Formula & Space group & Case & Theory & Remark & Result \\
\hline
thermal ALD of Ir on Ir(100) from Ir(hfac)(CO)2, then NH3 & - & doses: 10 Pa for 2 s then 100 Pa for 10 s, with 5 s purges, hfac: hexafluoroacetylacetonate & a mean-field microkinetic model on rev-vdW-DF2 (worse than guessing on published processes) & this model missed its lab check; the model has no sink for the precursor's carbon, so any that stays limits growth; no sign that the precursor is stable; rests on which adsorbates are assumed to crowd each other; the precursor may go on decomposing, so the real window may end far lower; the film may be impure & ALD process window, max. temperature (50–400 °C scanned) 400 °C \\
the aqueous cleavage of the Si-O bond of Si(OSiH3)2(CH3)-OSiH3 (a cluster model of a low-k organosilicate) by H3PO4 & - & 3 further explicit waters, etchant at 1 mol/L, associative path & r2SCAN-D4/SMD//B3LYP-D4 & this method missed its lab check; the change with temperature is unreliable & lg(k/s⁻¹) per bond from Eyring theory at 80 °C and c(etchant) = 1 mol/L -1.3; lg(k/s⁻¹) per bond from Eyring theory at 160 °C and c(etchant) = 1 mol/L -0.7 \\
Ge(100)-(2×1) with the dangling bond of every dimer atom saturated by one H & - & F atom (in HF, which has no bond to the surface; bonded to H; donating an H bond to F) of reacted F2 (split into HF (with H from the slab, with no bond to the surface) and F (on Ge)), surface concentration Γ = 0.78 nm⁻² & PBEsol ΔSCF on r2SCAN+rVV10 geometries & not checked against measurements; other products may be lower & ΔBE(F 1s) vs. F bonded to F in F$_2$(g) -6.33 eV \\
HfZrO$_4$ & Cmmm & Ce substituting for Zr ($\mathrm{Ce_{Zr}}$) & HSE06 & a further charge may be stable; not checked against measurements & lowest charge state that is stable -1 e \\
a-SiO$_2$, surface OH number density = 4.1 per nm² & - & etch step (*O)SiF3 + HF(g) + NH3(g) → *OH + NH3(g) + SiF4(g) (HF breaking the last Si-O back bond, with NH3 as the proton's relay; once the site has reacted with 1 HF), initial Si site coordination: 3 F at 1.56/1.57/1.57 Å + 1 O at 1.59 Å, A$_{cell}$ = 1.45 nm² & rev-vdW-DF2//r2SCAN+rVV10 & not checked against measurements; one patch of a glass that a learned potential made; one site of one small amorphous model; the surface is metastable, as it has a lower form & energy change of reaction, separated reactants to products after desorption -0.05 eV; E$_{rxn}$ at the best site found, isolated reactants to isolated products -0.23 eV \\
bare α-Al2O3(0001) & - & surface Al atom (bonded to 3 O, and to F of the adsorbate; 0.3 Å above the adsorbate-free surface's top heavy atom; Al-O 1.71 to 1.74 Å, Al-adsorbate F 1.78 Å) beside intact adsorbed SF4, coverage 0.73 per nm² & r2SCAN on r2SCAN+rVV10 geometries & partly dissociated, with a bond stretched by over 18%; at best metastable, as a reacted form is lower & initial-state Bader charge of Al (no core hole) 2.48 e; atoms-in-molecules (AIM) charge on Al with the core vacancy present and its charge counted 2.99 e \\
amorphous Si$_{28}$B$_6$P$_4$O$_{75}$ (BPSG, 3 B : 2 P : 14 Si) & - & reaction B-O + H2S → B-SH + H-O of one molecule with one B-O bond, one scissile bond (1.37 Å, chosen for a low TS), attacked B center bound to 3 O, leaving-group O to 1 B and 1 Si at 127° to the scissile bond & PBE0-D3(BJ) on r2SCAN+rVV10 geometries & the same calculation in r2SCAN+rVV10 missed its lab check on reaction energies; the glass is a bond-switching model & reaction energy ΔE referenced to the isolated molecule and the bare glass, negative if favorable 0.35 eV \\
hexagonal La2O3 & P-3m1 & F on O's site next to a vacancy of O, charge -2, spin 3/2, on the O site with 6 La at a mean 2.73 Å and the O site with 4 La at a mean 2.39 Å, about Cs symmetry, nucleus: La with 5 O at 2.35 to 3.02 Å and 1 F at 2.91 Å, with the most spin, mean of 2 alike & PBEsol on HSE06 geometries & the ground state is unsure & N↑ − N↓ in the atom's Voronoi cell 0.363 electrons \\
clean Cu$_2$O(111) surface & - & N atom (bonded to 2 C, and to Cu of the surface) of intact adsorbed pyridine, surface concentration Γ = 0.81 nm⁻² & r2SCAN ΔSCF on r2SCAN+rVV10 geometries & not checked against measurements; another termination may be more stable; the surface is metastable, as it has a lower form; includes a rearrangement of the slab; less sure, as electrons probably drifted into a level that the hole pulls down & nitrogen 1s core-level binding energy shift relative to N with 2 C neighbours in gaseous pyridine 0.87 eV; final-state (screening) part of the N 1s shift (relative to N bonded to 2 C in gaseous pyridine) -2.10 eV \\
Pca2₁ Hf$_{0.5}$Zr$_{0.5}$O$_2$ with 6.25% Li on cation sites, compensated by vacancies on 4.69% of O sites & - & σ = 0, Hf$_{15}$Zr$_{15}$Li$_2$O$_{61}$ SQS (one configuration), monodomain, direction 1 = longest axis, direction 3 = +P defined from the fluorite structure & HSE06 & not checked against measurements; the polar phase is strongly distorted; functionals disagree widely & e33 -0.04 C/m² \\
N_O near the Al$_2$O$_3$/GaN(0001) interface & - & a-Al$_2$O$_3$ on Ga-face GaN(0001), interface 1, 0.8 Å into the a-Al$_2$O$_3$, 2 Al + 1 Ga neighbours & HSE06 & one site in one model; this method missed its lab check & Fermi contact coupling of 14N at the atom carrying the most spin, charge state 0 29.1 MHz \\
a-As$_2$Se$_3$ & - & reaction As-As + H2 → As-H + H-As of one molecule with one As-As bond, at one 2.54 Å bond picked for a low transition state, with the attacked As bonded to 2 Se and 1 As, and the leaving As to 2 Se and 1 As at angles of 84° and 99° to the bond, with the molecule beside it, before it reacts & r2SCAN+rVV10 & a learned potential made the glass & q$_{Bader}$(attacked As) 0.36 e; net atomic charge of the leaving As from Bader analysis 0.33 e; QTAIM charge of the molecule's attacking H atom -0.03 e; AIM charge on the hydrogen atom being transferred 0.00 e \\
dangling bond on a Si atom with two Si-Ge bonds and one Si-O bond near the interface of a HfO$_2$/SiO$_2$ gate stack on Si$_{0.75}$Ge$_{0.25}$(001) pseudomorphically strained to Si & - & 0.4 Å into the Si0.75Ge0.25 from interface 4, the lower (001) face of Si0.75Ge0.25 against SiO2, total charge 0, reaction: Si-H + H2S → Si-SH + H2 & r2SCAN+rVV10 & one path at one site in one model; not checked against measurements & initial state (IS) energy with the noninteracting neutral passivated defect and H$_2$S gas molecule as the reference -0.85 eV; ΔE$_{TS}$ relative to a lone neutral passivated DB and H$_2$S gas 0.66 eV \\
beta-Ga$_2$O$_3$ & C2/m & Nb substituting for Ga ($\mathrm{Nb_{Ga}}$), Ga site with O coordination number 6 and average bond distance 2.00 Å, supercell moment 0 μB for charge +2, 1 μB for charge +1 & DD-r2SCAN & the host also self-traps holes; such values missed their lab check & vertical emission energy for radiative hole capture at charge state +1 2.49 eV; vertical optical ionization energy, hole to the valence band, initial charge state +2 4.78 eV \\
rutile TiO$_2$ & - & complex of Mg substituting for Ti and F substituting for O ($\mathrm{Mg_{Ti}}$–$\mathrm{F_{O}}$), charge 0, spin 1/2, about C1 symmetry, nucleus: O with 3 Ti at 1.92 to 2.05 Å, 2.77 Å from the atom with the most spin, mean of 2 alike & HSE06 & this charge is never the stable one & ¹⁷O HFC principal value A$_{ii}$ (lowest in magnitude) 0.08 MHz; ¹⁷O principal hyperfine coupling constant (middle by magnitude) 0.16 MHz; ¹⁷O HFC principal value A$_{ii}$ (greatest in magnitude) -9.45 MHz; core correction A$_{1c}$ to the ¹⁷O Fermi-contact hyperfine coupling 2.53 MHz \\
an extra Ga atom in amorphous TiN & - & relaxed from the largest voids, mean over sites & r2SCAN & not checked against measurements; a learned potential made the glass; an estimate, as the glass settled further at some sites; the glass settled further at some sites & heat of solution relative to bulk Ga 1.50 eV \\
a Ge dangling bond (backed by two Ge and one Si) near the interface of SiO2 on relaxed Si0.25Ge0.75(001) & - & 0.5 Å into the Si0.25Ge0.75 from interface 2, total charge 0, reaction: Ge• + HF → Ge-F + H & HSE06 & one path at one site in one model; the released atom ends up bonded, not free; not checked against measurements & initial-state energy, E$_{IS}$, with the lone neutral dangling bond and HF in the gas phase as the energy zero 0.03 eV; E$_{TS}$ relative to neutral DB + HF(g) 1.29 eV; final-state energy relative to the isolated neutral dangling bond and gas-phase HF -0.08 eV \\
reaction AlH3(N(CH3)3)* → AlH2(N(CH3)3)* + H* on Al-terminated Al3Ti(110) precovered with 7.1 CH3 per nm² & - & supercell area of 1.4 nm² & harmonic transition-state theory on optB88-vdW//rev-vdW-DF2 & the same calculation in rev-vdW-DF2 missed its lab check on clean surfaces' barriers; an adsorbed state may be short-lived; the layer has a lower arrangement that the search missed; the layer rearranges into a higher form than its reference, and a lower one may exist; the search may have missed a lower arrangement of the layer; the layer is metastable; may be too fast, as any rise to the separated fragments isn't counted & log10 of the forward rate coefficient in s⁻¹ at 200 °C 9.2; log10 of the forward rate coefficient in s⁻¹ at 300 °C 9.8; log10 of the forward rate coefficient in s⁻¹ at 400 °C 10.3 \\
InGaZnO$_4$ in a low-density amorphous state at 4.75 g/cm³ & - & O atom (bonded to 1 In, 1 Ga and 2 Zn; 2.54 Å from the defect) at an O vacancy (charge +2; the missing O was bonded to 1 In, 1 Ga and 2 Zn; nearest metals Zn at 1.9 Å, Ga at 2.2 Å, In at 2.6 Å, Zn at 2.7 Å and Zn at 3.0 Å) & HSE06 on r2SCAN geometries & such values missed their lab check; a learned potential made the glass; includes a lasting rearrangement of the glass; the sign means little, as η is near 1 & nuclear quadrupole coupling constant C_Q of ¹⁷O -1.11 MHz \\
gaseous InMeEt & - & name: ethyl(methyl)indium & binary-encounter-Bethe (BEB) theory on G0W0 levels//ωB97X-D3(BJ) & not checked against measurements & k$_{ion}$ (Maxwellian electrons, k$_{BT}$ = 2 eV) 9.7e-16 m³/s; k$_{ion}$ (Maxwellian electrons, k$_{BT}$ = 3 eV) 5.2e-15 m³/s; k$_{ion}$ (Maxwellian electrons, k$_{BT}$ = 5 eV) 2.6e-14 m³/s; k$_{ion}$ (Maxwellian electrons, k$_{BT}$ = 10 eV) 1.1e-13 m³/s \\
AlCl adsorbed on Al/Rh-terminated RhAl(110) precovered with 4.9 AlCl per nm² & - & 1.01 nm² cell & RPBE//rev-vdW-DF2 & the same calculation in rev-vdW-DF2 missed its lab check on clean surfaces & chemisorption or physisorption energy (negative if bound) -2.18 eV; E$_{ads}$ − E$_{ads}$(clean surface), positive if weaker 0.49 eV \\
RuCl4 on Al/Ru-terminated RuAl(110) & - & - & RPBE//rev-vdW-DF2 & the same calculation in rev-vdW-DF2 missed its lab check & chemisorption or physisorption energy (negative if bound) -4.04 eV; energy of formation from Ru(s), HCl(g) and H$_2$(g) -2.32 eV \\
near-interfacial V_O center in the Al$_2$O$_3$ (amorphous)/β-Ga$_2$O$_3$($\bar{2}$01) stack & - & 0.7 Å into the a-Al$_2$O$_3$ from interface 2 & TASK & one site in one model; shallow levels aren't counted; a lower structure may be missing & stable defect charge with Fermi energy at the valence band top of β-Ga$_2$O$_3$ 2 e; stable charge state q for E$_F$ at conduction-band minimum of β-Ga$_2$O$_3$ 0.00 e \\
OsAl & Pm$\bar{3}$m & neutral Os-site vacancy ($\mathrm{V_{Os}}$), chemical potentials bounded by the elemental phases or spontaneous vacancy formation, competing compounds not considered & r2SCAN & not checked against measurements & energy of formation at Os-rich chemical potentials 1.46 eV; energy of formation at Al-rich chemical potentials 0.57 eV \\
TaN & P$\bar{6}$2m & migration of the In interstitial & optB86b-vdW on r2SCAN geometries & not checked against measurements & diffusion barrier along [001] 2.68 eV; activation energy for migration in three dimensions 3.18 eV \\
clean InAs(110) & - & reaction H2S(g) → SH* + H* (dissociative adsorption; SH goes to the In atom and H to the As atom) at two bonded surface atoms (bare In and bare As), 1.57 nm² cell & r2SCAN+rVV10 & - & q$_{Bader}$ of the reacting As atom at the TS -0.67 e; q$_{Bader}$ of the reacting In atom at the TS 0.89 e; q$_{Bader}$ of the reacting S atom at the TS -0.34 e; q$_{Bader}$ of the reacting H atom at the TS 0.07 e \\
amorphous ternary oxide containing indium and gallium in a mole ratio of 1 to 5 & - & O atom (neighbours Ga at 1.83 Å (which has 4 O), Ga at 1.92 Å (3 O), In at 2.14 Å (6 O); 3.02 Å from the defect) at an O vacancy holding one H (charge -1; as H on metal; the missing O was bonded to 1 In and 2 Ga; nearest metals Ga at 1.3 Å, Ga at 1.8 Å, In at 2.4 Å, Ga at 3.1 Å and Ga at 3.6 Å) & r2SCAN ΔSCF & not checked against measurements; a learned potential made the glass; the structure isn't a minimum in HSE06; it may ionize in a larger cell; metals trap two of the electrons, and in HSE06 such forms are almost never as stable as charge +1; without the cell's charged background, about 0.2 eV higher per unit of positive charge & O 1s core-level binding energy shift relative to the O average in the defect-free film -1.05 eV \\
the reaction cyclo[C(CH2O)CHCHCHCH]* + O* → cyclo[C(CHO)CHCHCHCH]* + OH* on Pt(111) & - & - & r2SCAN+rVV10//rev-vdW-DF2 & the same calculation in rev-vdW-DF2 missed its lab check & activation barrier with respect to the separately adsorbed reactants 1.38 eV \\
baddeleyite (ZrO$_2$) & - & complex of the H interstitial and Hf substituting for Zr ($\mathrm{H_{i}}$–$\mathrm{Hf_{Zr}}$), q = +1 & r2SCAN & - & Bader effective charge of an individual O atom at a distance of 1.2 Å from the defect center -1.33 e; Bader effective charge of an individual O atom at a distance of 1.6 Å from the defect center -1.32 e; Bader effective charge of an individual O atom at a distance of 2.2 Å from the defect center -1.30 e; Bader effective charge of an individual O atom at a distance of 2.5 Å from the defect center -1.35 e; Bader effective charge of an individual O atom at a distance of 2.8 Å from the defect center -1.35 e; Bader effective charge of an individual Zr atom at a distance of 2.9 Å from the defect center 2.66 e \\
Si$_2$N$_2$O & - & O recoil, sinoite structure, axes c < b < a, PKA bonded to 2 Si, 200-atom supercell, 0 K, recoil about 3° off the line of one of its bonds, towards that neighbour, 3° from the nearest bond direction, 84° from the c axis, impact parameter 0.1 Å to the Si atom 1.6 Å ahead, single trajectory at 51.4 eV PKA energy & r2SCAN molecular dynamics & the pseudopotentials are a few % off in the closest collision & kinetic energy of the primary knock-on atom at 312.28 fs 0.22 eV \\
amorphous Ga-Zn oxide (Ga:Zn = 1:5) & - & O atom (neighbours Ga at 1.83 Å (which has 4 O), Zn at 1.95 Å (4 O), Zn at 2.04 Å (4 O), Zn at 2.10 Å (5 O)), defect-free, quenched sample 2, 1 eV broadening, energy scale calibrated to ZnO's measured peak & r2SCAN with a full core hole & such values missed their lab check; a learned potential made the glass & X-ray absorption onset E$_{onset}$ at the O K edge (0.25 Mb criterion) 532.41 eV; centre of gravity of the oxygen K-edge X-ray absorption spectrum over 528–548 eV 539.03 eV; O K-edge XAS peak position (1st of 4 peaks) 535.1 eV; O K-edge photoabsorption peak location (no. 2 of 4) 537.2 eV; O K-edge photoabsorption peak location (no. 3 of 4) 542.5 eV; photon energy of the 4th of 4 absorption maxima at the oxygen K edge 546.1 eV \\
C & Fd$\bar{3}$m & complex of substitutional Si and substitutional N ($\mathrm{Si_{C}}$–$\mathrm{N_{C}}$), charge 0, spin 1/2, about Cs symmetry, nucleus: C with 4 C at 1.53 to 1.55 Å, 2.35 Å from the atom with the most spin & HSE06 & - & ¹³C Fermi contact term a 26.5 MHz; ¹³C anisotropic hyperfine parameter b (A∥ = a + 2b) 2.32 MHz; N↑ − N↓ in the atom's Voronoi cell 0.022 electrons; s contribution to the site's PAW-sphere spin magnetisation 0.004 electrons; PAW-sphere p spin population of the atom 0.010 electrons \\